Task: estimate the r²SCAN+U result for CuNiInF6 (P-31c).
Answer: mean phonon frequency 242 cm^-1, Debye temperature θD from the average phonon frequency 465 K, max. phononic bandgap width 26 cm^-1, zero-point vibrational energy 45.0 meV/atom and specific heat capacity at constant volume cV (T = 298 K) 0.559 J/g·K

Q: What does r2SCAN give for monoclinic GaAgSeS (Cc, #9)?
A: The Ag-projected ⟨ωph⟩ is 70 cm^-1, the Ga-projected ⟨ωph⟩ is 176 cm^-1, the Se-projected ⟨ωph⟩ is 154 cm^-1 and the S-projected ⟨ωph⟩ is 261 cm^-1.

Q: What does r²SCAN+rVV10 give for orthorhombic VNiK2S4 (Fddd, #70)?
A: The K-projected ⟨ωph⟩ is 101 cm^-1, the Ni-projected ⟨ωph⟩ is 174 cm^-1, the V-projected ⟨ωph⟩ is 301 cm^-1 and the S-projected ⟨ωph⟩ is 235 cm^-1.

Q: What does r2SCAN give for CaPt3P (P4/nmm)?
A: The Ca-projected ⟨ωph⟩ is 164 cm^-1, the Pt-projected ⟨ωph⟩ is 98 cm^-1 and the P-projected ⟨ωph⟩ is 333 cm^-1.

Task: estimate the r²SCAN+U result for denningite-type MnCuTe4O10.
Answer: Cu-projected ⟨ωph⟩ 189 cm^-1, Mn-projected ⟨ωph⟩ 180 cm^-1, Te-projected ⟨ωph⟩ 181 cm^-1 and O-projected ⟨ωph⟩ 424 cm^-1

Q: What does r²SCAN+U give for monoclinic MoSrF7 (P21, #4)?
A: The Sr-projected ⟨ωph⟩ is 123 cm^-1, the Mo-projected ⟨ωph⟩ is 292 cm^-1 and the F-projected ⟨ωph⟩ is 311 cm^-1.

Q: What does r2SCAN give for chalcopyrite InCuS2 (I-42d, #122)?
A: The Cu-projected ⟨ωph⟩ is 109 cm^-1, the In-projected ⟨ωph⟩ is 123 cm^-1 and the S-projected ⟨ωph⟩ is 263 cm^-1.

Q: What does r2SCAN give for Mg6Se5S (C2/m)?
A: The Mg-projected ⟨ωph⟩ is 204 cm^-1, the Se-projected ⟨ωph⟩ is 135 cm^-1 and the S-projected ⟨ωph⟩ is 208 cm^-1.

Q: What does r²SCAN+rVV10 give for monoclinic NiBSe3 (C2/m, #12)?
A: The mean phonon frequency is 271 cm^-1, the Debye temperature θD from the average phonon frequency is 520 K, the max. phononic bandgap width is 283 cm^-1, the zero-point vibrational energy is 50.4 meV/atom and the specific heat capacity at constant volume cV (T = 298 K) is 0.344 J/g·K.

Q: What does r²SCAN+rVV10 give for monoclinic PtMnS4 (C2/m, #12)?
A: The mean phonon frequency is 245 cm^-1, the Debye temperature θD from the average phonon frequency is 471 K, the max. phononic bandgap width is 38 cm^-1, the zero-point vibrational energy is 45.6 meV/atom and the specific heat capacity at constant volume cV (T = 298 K) is 0.348 J/g·K.

Task: estimate the r2SCAN result for tetragonal AlCd2AgS4 (I-42m, #121).
Answer: Ag-projected ⟨ωph⟩ 66 cm^-1, Cd-projected ⟨ωph⟩ 97 cm^-1, Al-projected ⟨ωph⟩ 329 cm^-1 and S-projected ⟨ωph⟩ 255 cm^-1

Task: estimate the r2SCAN result for Zr3NiO (Cmcm).
Answer: Zr-projected ⟨ωph⟩ 164 cm^-1, Ni-projected ⟨ωph⟩ 150 cm^-1 and O-projected ⟨ωph⟩ 382 cm^-1

Q: What does r²SCAN+rVV10 give for Cs3BAs2 (C2/c)?
A: The Cs-projected ⟨ωph⟩ is 54 cm^-1, the B-projected ⟨ωph⟩ is 531 cm^-1 and the As-projected ⟨ωph⟩ is 119 cm^-1.

Q: What does r²SCAN+rVV10 give for orthorhombic HoSI (Pmmn, #59)?
A: The Ho-projected ⟨ωph⟩ is 107 cm^-1, the S-projected ⟨ωph⟩ is 243 cm^-1 and the I-projected ⟨ωph⟩ is 77 cm^-1.

Task: estimate the r2SCAN result for monoclinic AgTeO3 (P21/m, #11).
Answer: Ag-projected ⟨ωph⟩ 73 cm^-1, Te-projected ⟨ωph⟩ 209 cm^-1 and O-projected ⟨ωph⟩ 416 cm^-1

Q: What does r2SCAN give for triclinic Ti2Ba5N6 (P-1, #2)?
A: The Ba-projected ⟨ωph⟩ is 95 cm^-1, the Ti-projected ⟨ωph⟩ is 348 cm^-1 and the N-projected ⟨ωph⟩ is 379 cm^-1.

Q: What does r2SCAN give for orthorhombic Cs2SO4 (Pnma, #62)?
A: The Cs-projected ⟨ωph⟩ is 63 cm^-1, the S-projected ⟨ωph⟩ is 665 cm^-1 and the O-projected ⟨ωph⟩ is 467 cm^-1.

Q: What does r2SCAN give for L11 CuPt (R-3m, #166)?
A: The Pt-projected ⟨ωph⟩ is 126 cm^-1 and the Cu-projected ⟨ωph⟩ is 156 cm^-1.

Task: estimate the r2SCAN result for cubic AlAuTi (F-43m, #216).
Answer: Ti-projected ⟨ωph⟩ 238 cm^-1, Au-projected ⟨ωph⟩ 115 cm^-1 and Al-projected ⟨ωph⟩ 271 cm^-1

Q: What does r2SCAN give for tetragonal Ni2SrAs2 (I4/mmm, #139)?
A: The Sr-projected ⟨ωph⟩ is 110 cm^-1, the Ni-projected ⟨ωph⟩ is 150 cm^-1 and the As-projected ⟨ωph⟩ is 158 cm^-1.

Task: estimate the r2SCAN result for rhombohedral ErRbO2 (R-3m, #166).
Answer: Rb-projected ⟨ωph⟩ 102 cm^-1, Er-projected ⟨ωph⟩ 139 cm^-1 and O-projected ⟨ωph⟩ 366 cm^-1

Q: What does r2SCAN give for Sr4Bi6O19 (I23)?
A: The Sr-projected ⟨ωph⟩ is 109 cm^-1, the Bi-projected ⟨ωph⟩ is 154 cm^-1 and the O-projected ⟨ωph⟩ is 395 cm^-1.

Q: What does r²SCAN+rVV10 give for orthorhombic KP (P212121, #19)?
A: The K-projected ⟨ωph⟩ is 116 cm^-1 and the P-projected ⟨ωph⟩ is 236 cm^-1.

Task: estimate the r2SCAN result for tetragonal ScBa2HO3 (I4mm, #107).
Answer: Ba-projected ⟨ωph⟩ 103 cm^-1, Sc-projected ⟨ωph⟩ 299 cm^-1, O-projected ⟨ωph⟩ 338 cm^-1 and H-projected ⟨ωph⟩ 731 cm^-1

Task: estimate the r2SCAN result for orthorhombic Al6Sr2O11 (Pnnm, #58).
Answer: Sr-projected ⟨ωph⟩ 122 cm^-1, Al-projected ⟨ωph⟩ 472 cm^-1 and O-projected ⟨ωph⟩ 490 cm^-1

Q: What does r²SCAN+U give for spinel Cr2MnO4?
A: The Mn-projected ⟨ωph⟩ is 209 cm^-1, the Cr-projected ⟨ωph⟩ is 325 cm^-1 and the O-projected ⟨ωph⟩ is 480 cm^-1.

Task: estimate the r2SCAN result for CdZr4(PO4)6 (R-3).
Answer: Cd-projected ⟨ωph⟩ 99 cm^-1, Zr-projected ⟨ωph⟩ 235 cm^-1, P-projected ⟨ωph⟩ 654 cm^-1 and O-projected ⟨ωph⟩ 500 cm^-1

Task: estimate the r2SCAN result for trigonal IrPtSrO6 (P312, #149).
Answer: Sr-projected ⟨ωph⟩ 125 cm^-1, Pt-projected ⟨ωph⟩ 192 cm^-1, Ir-projected ⟨ωph⟩ 199 cm^-1 and O-projected ⟨ωph⟩ 461 cm^-1

Task: estimate the r²SCAN+U result for orthorhombic Ni3CuO4 (Cmmm, #65).
Answer: Cu-projected ⟨ωph⟩ 207 cm^-1, Ni-projected ⟨ωph⟩ 226 cm^-1 and O-projected ⟨ωph⟩ 406 cm^-1

Task: estimate the r2SCAN result for CrB-type YSi (Cmcm).
Answer: Y-projected ⟨ωph⟩ 150 cm^-1 and Si-projected ⟨ωph⟩ 266 cm^-1

Q: What does r2SCAN give for cubic Cu3Gd3Sb4 (I-43d, #220)?
A: The Gd-projected ⟨ωph⟩ is 95 cm^-1, the Cu-projected ⟨ωph⟩ is 150 cm^-1 and the Sb-projected ⟨ωph⟩ is 123 cm^-1.

Task: estimate the r²SCAN+U result for orthorhombic NiBaO2 (Cmcm, #63).
Answer: Ba-projected ⟨ωph⟩ 95 cm^-1, Ni-projected ⟨ωph⟩ 281 cm^-1 and O-projected ⟨ωph⟩ 413 cm^-1